Calculations on Br4I2Rb2Te (C2/m) (lattice fixed to that of K2TeBr4I2) with r²SCAN yield a calculated E_g of 1.79 eV. Calculations on Cs4Zn2SnSi (cesium zinc tin silicide) (Amm2) with MS-B86bl yield a calculated E_g of 0.71 eV. With PBE0, we obtain for CdPb5Se6 (C2/m) a calculated E_g of 1.70 eV. With HSE06, we obtain for Sc4In3N7 (scandium indium nitride) (Immm) a calculated E_g of 2.59 eV.